Q: What does r²SCAN+D4 give for Mo2BC (molybdenum boron carbide) (Cmcm, orthorhombic)?
A: The second-order elastic constant C33 is 599 GPa, the second-order elastic constant C44 is 183 GPa and the second-order elastic constant C66 is 188 GPa.